- PbMn₃(PO₄)₃ in Imma, No. 74: r²SCAN+U computed E_gap 0.50 eV
- EuCrAmZrO6 in F-43m: HSE06 hybrid DFT computed E_gap 0.00 eV
- Ce4AsS3 in I4/mmm: r2SCAN meta-GGA computed E_gap 0.00 eV
- CsDyCdSe3 in Cmcm: HSE06 hybrid DFT (remark: 4f levels left out) computed E_gap 3.12 eV [experiment: band gap 2.51 eV (single crystal, (001) face)]
- BaPdCuP₂ in I4̄m2, No. 119: r2SCAN meta-GGA computed E_gap 0.00 eV
- TlCuMnTeSe2 in P21/m: HSE06 hybrid DFT computed E_gap 0.00 eV
- Cs₂CaCrBr₆ in C2/m, No. 12: r²SCAN+U+rVV10 computed E_gap 1.36 eV
- CaYbNBr in R3m: r2SCAN meta-GGA computed E_gap 0.10 eV
- Cr2O3 in Ia-3: r²SCAN+U computed E_gap 1.75 eV [experiment: Cr2O3 (R-3c): band gap 3.3 eV (crystalline)]
- PbZnCo₂F₈ in P2/m, No. 10: HSE06 hybrid DFT computed E_gap 4.98 eV
- NaZr₂VF₁₁ in C2/m, No. 12: HSE06 hybrid DFT computed E_gap 3.16 eV
- AlGeSe₃ in P3̄1m, No. 162: HSE06 hybrid DFT computed E_gap 2.08 eV
- Au₂CuIn in I4̄m2, No. 119: HSE06 hybrid DFT computed E_gap 0.00 eV
- Cs₅Mn₂S₆ in C2/c, No. 15: r²SCAN+rVV10 computed E_gap 0.00 eV
- Ra2PCl in R-3m: HSE06 hybrid DFT computed E_gap 1.89 eV
- C₂₈H₃₈Br₂Cu₂N₂P₂PtS₂ in P1̄, No. 2: HSE06 hybrid DFT computed E_gap 3.32 eV
- MgIr₂O₆ in P321, No. 150: HSE06 hybrid DFT computed E_gap 0.00 eV
- Li₄LaCu₃F₁₂ in Im3̄, No. 204: HSE06 hybrid DFT computed E_gap 0.00 eV
- In₂SnTeO₈ in Cmmm, No. 65: HSE06 hybrid DFT computed E_gap 2.45 eV
- MoCo2Rh in Amm2: r2SCAN meta-GGA computed E_gap 0.00 eV
- Sr₃CrP₃ in Cmce, No. 64: r²SCAN+rVV10 computed E_gap 0.28 eV
- KNaCmTaO₅ in P4/nmm, No. 129: HSE06 hybrid DFT computed E_gap 4.31 eV
- CoAu₃Zn₄ in P4/mmm, No. 123: r2SCAN meta-GGA computed E_gap 0.00 eV
- RaAc₂MnS₅ in I4/mcm, No. 140: HSE06 hybrid DFT computed E_gap 2.64 eV